Calculated properties

The ligand transfer F* + Hhfac → hfac* + HF, which hands hfac to a top Hf atom (originally bonded to 6 F) on HfOF2 in amorphous form (1.39 nm² cell) was studied in r²SCAN+rVV10 (remark: one site of one small amorphous model), where its d_O-Hf (new bond, product) equals 2.09 angstrom.
The ligand transfer F* + HCOOH → HCOO* + HF, which hands HCOO to a top Hf atom (originally bonded to 5 F and 3 O) on F-terminated m-HfO2(-111) (18.3 F nm⁻²) (1.31 nm² cell) was studied in r²SCAN+rVV10 (remark: the product has a lower form; the starting site has a lower form; the surface is metastable, as it has a lower form), where its d_O-Hf (new bond, product) equals 2.30 angstrom.
The ligand transfer F* + Hhfac → hfac* + HF, which hands hfac to the added Hf atom (originally bonded to 6 F) on (100) HfF4 with one additional HfF4 unit (1.52 nm² cell) was studied in r²SCAN+rVV10 (remark: the product has a lower form), where its d_O-Hf (new bond, product) equals 2.03 angstrom.